DFT results

- rhombohedral ordered Ga1.5Al0.5O3 in R-3, #148, carriers: electrons: HSE06 with spin-orbit coupling where it matters, over all directions effective mass of electrons 0.30 m0